Crystal & Space group & Case & Theory & Remark & Result \\
\hline
pristine α-Al₂O₃(0001) & - & surface Al atom (bonded to 6 O; 1.3 Å below the surface's top heavy atom; one of 7 alike) & HSE06 ΔSCF on r2SCAN+rVV10 geometries & - & XPS chemical shift of Al 2p3/2 from the substrate component -0.04 eV \\
gaseous SeH(NCO)⁺ & - & doublet, cation of: hydrido(isocyanato)selenium & ωB97X-D3(BJ) & - & zero-point energy 0.585 eV; smallest harmonic wavenumber 153 cm⁻¹; maximum harmonic vibrational wavenumber 2432 cm⁻¹ \\
gas-phase dissociative ionization e⁻ + Si(NMe2)(OMe) → Si(OMe)⁺ + NMe2 + 2 e⁻ & - & - & B2GP-PLYP-D3(BJ)//ωB97X-D3(BJ) & not checked against measurements & 0 K thermochemical threshold energy 10.10 eV \\
layered hexagonal (held flat) AlN with Mg on 12.5% of the cation sites and Sn on 12.5% of the cation sites & - & stress-free, one quasi-random Al36Mg6Sn6N48 cell & DFT-LDA & the same calculation in HSE06 missed its lab check & calculated electronic band gap (counting any defect levels) 1.87 eV \\
gaseous SeHEt & - & - & PBE0-D3(BJ) & - & μ 1.55 D; highest occupied molecular orbital (HOMO) energy -6.46 eV; calculated frontier orbital energy gap 6.08 eV; zero-point vibrational correction 192.7 kJ/mol; absolute entropy at 298 K (standard state) 304 J/(mol K); harmonic vibrational frequency of the most intense IR band 1269 cm⁻¹ \\
antiparallel two-layer stack with ZrSe₂ below, HfSe₂ above and atomic planes ordered AbC BaC from the bottom up & - & stacking notation starts at the bottom, capitals mark anions, common in-plane lattice imposed on the layers & rev-vdW-DF2 & not checked against measurements; sensitive to the choice of valence shells & energy measured from that of the AbC AcB stacking sequence 2.82 meV per unit cell; vertical separation between the closest atomic planes of neighboring layers 3.096 Å \\
3C-SiC & F-43m & B on C's site, 3C polytype, charge +1, spin 1, about C3v symmetry, nucleus: Si with 3 C at 1.86 to 1.88 Å and 1 B at 2.02 Å, 2.02 Å from the atom with the most spin, mean of 3 alike & r2SCAN on HSE06 geometries & the ground state is unsure & spin density integrated over the atom's Voronoi cell 0.078 electrons \\
InGaZnO₄ (amorphous) & - & O atom (bonded to 1 In and 3 Zn at 1.89 to 2.29 Å), quenched, defect-free, sample ID 3 & r2SCAN with semicore states & such values missed their lab check; a learned potential made the glass & C_Q (e²qQ/h) of ¹⁷O 1.42 MHz \\
[Fe(NH₂OH)₂(H₂O)₄]2+ cation in aqueous media & - & octahedral, quintet, ligand bound by 2 O on N, protonated at amine N ×2; ligand, in any protonation state: hydroxylamine & B3LYP-D4/C-PCM with no outer waters & - & maximum harmonic vibrational wavenumber 3834 cm⁻¹ \\
the reaction CH2C(C)C(C)CH2O* → CH2C(C)C(C)CH2* + O* on Ru(0001) precovered with 11.8 O per nm² & - & 1.02 nm² cell & rev-vdW-DF2 & not checked against measurements & reaction energy with each species adsorbed separately -0.90 eV \\
amorphous indium gallium zinc oxide (In:Ga:Zn = 1:2:1 in atomic ratio) with interstitial oxygen & - & at a site where it rests at charge 0 as a peroxide ion, with O bonded to In at 2.11 Å, Zn at 2.11 Å, and O bonded to Ga at 1.85 Å, In at 2.32 Å, Fermi level at the conduction band minimum, against ½O2 & HISS & a learned potential made the glass; not checked against measurements, and a related check on crystals missed; one site in one model & energy required to form the defect in charge state 0 1.20 eV; energy required to form the defect in charge state -2 -2.51 eV \\
In-Ga-Zn oxide (amorphous, 2:3:1 metal atomic ratio) & - & O atom (bonded to 1 In, 1 Ga and 1 Zn; 3.93 Å from the defect) at an O vacancy holding two H (charge +2; as one H on metal and a hydroxyl; the missing O was bonded to 1 In and 2 Ga; nearest metals Ga at 2.0 Å, In at 2.0 Å, Ga at 2.5 Å, Zn at 3.5 Å and Ga at 3.5 Å) & DFT (r2SCAN) & such values missed their lab check; a learned potential made the glass & C_Q (e²qQ/h) of ¹⁷O 5.94 MHz; EFG asymmetry parameter η 0.13 \\
YPtP & P6̄m2 & - & PBEsol + Boltzmann transport with electron-phonon scattering & the same calculation in r2SCAN missed its lab check on Hall coefficients for a constant mean free path & normal Hall coefficient at 295 K (low field along a, negative for n-type conduction) -0.936 ×10⁻¹⁰ m³/C; 295 K low-field ordinary Hall coefficient (B along c, electrons negative, holes positive) 13.5 ×10⁻¹⁰ m³/C; ordinary ⟨RH⟩ (295 K, B → 0, orientation average) 3.89 ×10⁻¹⁰ m³/C; 295 K Hall mobility calculated from directional means (phonon scattering only) 13 cm²/Vs \\
Li/1T-HfS₂ monolayer with one upper-face S monovacancy (one Li atom, no substrate) & - & adsorbed from above & r2SCAN+rVV10 & - & QTAIM charge of Li 0.90 e; shortest lithium–sulfur distance 2.42 Å; shortest lithium–hafnium distance 3.25 Å \\
dried amorphous SiO2, with strained, exposed Si and 1.4 free OH per nm² & - & N atom (bonded to H and 2 C, and to Si of the surface) of intact adsorbed HNMe2, coverage 0.69 per nm² & r2SCAN on r2SCAN+rVV10 geometries & one small patch, and a learned potential made the glass; the surface is metastable, as it has a lower form & Q_Bader of N (ground state) -1.33 e; final-state partial charge on N from Bader analysis, including the charge of the core hole -1.26 e; extra electrons in the adsorbate's Bader volumes with the core hole relative to the ground state (overestimate of charge transfer) 0.15 \\
isolated K atom on unsupported graphene with a divacancy whose rim has 4 C sites occupied by O & - & - & HSE06+rVV10 on r2SCAN+rVV10 geometries & not checked against measurements & activation energy for penetration of the sheet from the site where it lands 3.52 eV \\
surface reaction Al(CH₃)₃(a) → Al(CH₃)₂(a) + CH₃(a) on Al-terminated θ-CuAl₂(001) prefunctionalized with 2.2 acac groups/nm² & - & 1.83 nm² cell, acac: acetylacetonate & harmonic transition-state theory on RPBE//rev-vdW-DF2 & the layer has a lower arrangement that the search missed; the layer rearranges into a higher form than its reference, and a lower one may exist; the barrier may be too low, as DFT didn't follow the whole path; getting through the layer probably has a higher barrier & log10 of the reactive uptake coefficient at 300 °C, excluding site blocking by the layer -23.3 \\
gaseous Si(O)HBr & - & name: bromohydridooxosilicon & PBE0-D3(BJ)//ωB97X-D3(BJ) & the ion is at best metastable & adiabatic ionisation potential (AIP) 10.36 eV \\
gaseous Ir(hfac)(CO)2 & - & name: dicarbonyl(hexafluoroacetylacetonato)iridium & ωB97X-D3(BJ) & - & Hirshfeld partial charge on iridium 0.10 e; Hirshfeld charge on the hexafluoroacetylacetonato ligand -0.19 e; Hirshfeld charge on each CO ligand 0.04 e \\
VSi₂ & P6₂22 & jump of one matrix vanadium atom into an adjacent vacant vanadium site, migration path of 3.09 Å, initial-to-final site vector (0.5, 0, -0.33) in crystal coordinates & DFT (r2SCAN) & not checked against measurements; not relaxed in its magnetic state & migration barrier 4.79 eV \\
CdF₂(111) slab & - & reaction Cd(CH3)* + F* + Al(CH3)3(g) → Cd(CH3)2* + AlF(CH3)2(g) at a top Cd atom (originally bonded to 7 F), 1.50 nm² slab cell & ωB97M-V//r2SCAN+rVV10 & not checked against measurements; a state may be metastable & ΔE_rxn for the ligand-uptake step 0.85 eV \\
p(2×1)-O/Mo(110) (0.5 ML, threefold hollow) & - & Mo atom (in Cl3MoO; bonded to O and 3 Cl, and to 2 O of the surface) of reacted MoOCl4 (split into Cl3MoO (on Mo and O) and Cl (on Mo)), at a coverage of 0.89/nm² & RPBE ΔSCF on r2SCAN+rVV10 geometries & not checked against measurements; other products may be lower; less sure for a transition metal in a compound & Mo 3d5/2 binding energy shift vs. gaseous MoOCl₄ (reference Mo bonded to O and 4 Cl) after adding the work function of the surface without the adsorbate -5.31 eV \\
gas-phase negative ion formation via e⁻ + SnFBr₂ → SnBr₂⁻ + F & - & - & r2SCAN-D4//ωB97X-D3(BJ) & not checked against measurements & 0 K thermochemical threshold energy 1.39 eV \\
N-adatom 2×2 surface of GaN(0001), covered with H & - & neutral Sc atom on Ga's site, in-plane supercell area 1.05 nm² & RPBE//r2SCAN+rVV10 & r2SCAN+rVV10 missed its lab check & segregation energy from the fifth atomic layer to the top atomic layer (a covered site) (negative if favourable) 0.71 eV; segregation energy from the fifth atomic layer to the top atomic layer (a site that bears an adatom) (negative if favourable) -0.62 eV; segregation energy from the fifth to the third atomic layer (negative if favorable) -0.66 eV \\